Calculated properties

HSE03 predicts that the (11-20) surface of Ga5P3As2 [R3m] (4.0 Å film) has an EA of 3.53 eV.